cubic LuCu6O8I (space group Fm-3m, #225) by r²SCAN+U → ρ 6.86 g/cc, energy above the lowest-energy combination of other phases 16 meV/atom, DOS(EF) 0.23 per eV per atom
ZnSeO3·H2O (space group P21/c) by r²SCAN → ρ 3.86 g/cc, energy above the lowest-energy combination of other phases 4 meV/atom, E_coh 3.64 eV/atom; vs experimental value: density = 3.83 g/cm³ (monoclinic)
alpha-zirconium monosilicide by r²SCAN → ρ 5.61 g/cc, energy above the lowest-energy combination of other phases -102 meV/atom, E_coh 6.15 eV/atom, DOS(EF) 0.22 per eV per atom; vs experimental value: density = 5.56 g/cm³ (B27 orthorhombic)
hexagonal intermetallic NaAg2Zn3 (space group P6/mmm, #191) by r²SCAN → ρ 6.71 g/cc, energy above the lowest-energy combination of other phases 19 meV/atom, E_coh 1.94 eV/atom, DOS(EF) 0.37 per eV per atom
Zr3Te2 (space group I4/mmm) by r²SCAN+D4 → ρ 6.75 g/cc, energy above the lowest-energy combination of other phases 37 meV/atom, DOS(EF) 0.37 per eV per atom
tetragonal sodium gallium sulfide NaGaS2 (space group I-42d, #122) by r²SCAN → ρ 2.86 g/cc, energy above the lowest-energy combination of other phases -32 meV/atom, E_coh 3.59 eV/atom
monoclinic thallium copper titanium sulfide TlCuTiS3 (space group P2_1/m, #11) by r²SCAN+rVV10 → ρ 5.63 g/cc, energy above the lowest-energy combination of other phases -3 meV/atom, E_coh 4.44 eV/atom
huntite-type yttrium gallium borate by r²SCAN → ρ 4.61 g/cc, energy above the lowest-energy combination of other phases 4 meV/atom, E_coh 6.14 eV/atom
SrBi2Te4 (space group R-3m) by GGA-PBEsol → ρ 6.97 g/cc, energy above the lowest-energy combination of other phases 34 meV/atom
tetragonal HfCuGeAs (space group P4/nmm, #129) by r²SCAN → ρ 9.89 g/cc, energy above the lowest-energy combination of other phases 19 meV/atom, E_coh 4.81 eV/atom, DOS(EF) 0.13 per eV per atom
monoclinic praseodymium vanadium oxide PrVO3 (space group P2_1/c, #14) by r²SCAN+U → ρ 6.62 g/cc; vs experimental value: PrVO3 (perovskite, Pnma): density = 6.759 g/cm³ (from unit-cell volume)
monoclinic Be2Sn2AsP3 (space group C2, #5) by r²SCAN+rVV10 → ρ 4.33 g/cc, energy above the lowest-energy combination of other phases 2 meV/atom, E_coh 3.83 eV/atom
orthorhombic intermetallic TmMg3Au2 (space group Pmc2_1, #26) by r²SCAN → ρ 8.45 g/cc, energy above the lowest-energy combination of other phases -2 meV/atom, DOS(EF) 0.42 per eV per atom
α-gallium germanium telluride by r²SCAN+D4 → ρ 5.37 g/cc, energy above the lowest-energy combination of other phases -3 meV/atom; vs experimental value: density = 5.46 g/cm³ (rhombohedral, calculated from lattice parameters, X-ray)
high-pressure clinoenstatite (magnesium metasilicate) (space group C2/c, #15) by r²SCAN → ρ 3.30 g/cc, energy above the lowest-energy combination of other phases 9 meV/atom, E_coh 6.04 eV/atom; vs experimental value: MgSiO3 (phase not stated): density = 3.21 g/cm³ (293 K)
orthorhombic rubidium zinc sulfide Rb2Zn3S4 (space group Ibam, #72) by r²SCAN → ρ 3.81 g/cc, energy above the lowest-energy combination of other phases -25 meV/atom, E_coh 3.13 eV/atom
monoclinic magnesium niobium oxide Mg3Nb2O8 (space group C2/c, #15) by r²SCAN+U → ρ 4.47 g/cc, energy above the lowest-energy combination of other phases 6 meV/atom
trigonal zirconium tin selenide ZrSnSe4 (space group P-3m1, #164) by r²SCAN+rVV10 → ρ 5.60 g/cc, energy above the lowest-energy combination of other phases 0 meV/atom, E_coh 4.38 eV/atom
tetragonal intermetallic Sc2Ni2In (space group P4/mbm, #127) by r²SCAN → ρ 6.34 g/cc, E_coh 4.47 eV/atom, DOS(EF) 0.53 per eV per atom
monoclinic yttrium tantalum oxide YTa3O9 (space group P2_1/m, #11) by r²SCAN → ρ 8.01 g/cc, energy above the lowest-energy combination of other phases 1 meV/atom, E_coh 7.43 eV/atom
monoclinic Sr2CoSbO6 (space group C2/m, #12) by r²SCAN+U+rVV10 → ρ 6.12 g/cc, energy above the lowest-energy combination of other phases -7 meV/atom
cubic SrSm2O4 (strontium samarium oxide) (space group Fd-3m, #227) by r²SCAN → ρ 5.98 g/cc, energy above the lowest-energy combination of other phases 37 meV/atom
monoclinic Fe2O2(TeO3) (space group P2_1/c, #14) by r²SCAN+U → ρ 5.25 g/cc, energy above the lowest-energy combination of other phases 1 meV/atom
MgCdSe2 (space group P-4m2) by r²SCAN → ρ 4.46 g/cc, energy above the lowest-energy combination of other phases 4 meV/atom, E_coh 3.08 eV/atom
cubic Hf3SiO8 (space group P-43m, #215) by r²SCAN → ρ 9.20 g/cc, energy above the lowest-energy combination of other phases 69 meV/atom, E_coh 7.43 eV/atom
tetragonal CuHg2BS4 (space group I-4, #82) by r²SCAN+D4 → ρ 6.60 g/cc, energy above the lowest-energy combination of other phases 36 meV/atom
MgPd2In3 (space group P-4m2) by r²SCAN → ρ 7.50 g/cc, energy above the lowest-energy combination of other phases 43 meV/atom, E_coh 3.34 eV/atom, DOS(EF) 0.39 per eV per atom
orthorhombic hafnium zirconium nitride HfZr2N4 (space group Pnma, #62) by r²SCAN → ρ 8.00 g/cc, energy above the lowest-energy combination of other phases 6 meV/atom, E_coh 7.10 eV/atom
monoclinic intermetallic Mg3Ag6In (space group P2_1/m, #11) by r²SCAN → ρ 7.65 g/cc, energy above the lowest-energy combination of other phases 15 meV/atom, E_coh 2.62 eV/atom, DOS(EF) 0.24 per eV per atom
layered hexagonal MgMoN2 by r²SCAN → ρ 6.38 g/cc, energy above the lowest-energy combination of other phases -217 meV/atom, E_coh 5.30 eV/atom
anti-Ruddlesden–Popper Ca4As2O (space group I4/mmm, #139) by r²SCAN → ρ 3.42 g/cc, energy above the lowest-energy combination of other phases -51 meV/atom, E_coh 4.37 eV/atom
monoclinic BeAl2SiN4 (space group Pc, #7) by r²SCAN → ρ 3.27 g/cc, energy above the lowest-energy combination of other phases 19 meV/atom, E_coh 5.85 eV/atom